bare W(110) surface, reaction SiH3(NSi2H6) → SiH2(NSi2H6)* + H* at a full inhibitor layer of (dimethylamino)trimethylsilane (bound by SiMe3(NMe2) → SiC5H14N* + ½ H2; 2.0 per nm²), 1.48 nm² cell / r²SCAN+rVV10 (remark: the inhibitors move aside, over an unknown barrier) / Si–H distance between the reacting atoms in the transition state: 1.90 angstrom / Si–W distance between the reacting atoms in the transition state: 2.62 angstrom / H–W distance between the reacting atoms in the transition state: 3.04 angstrom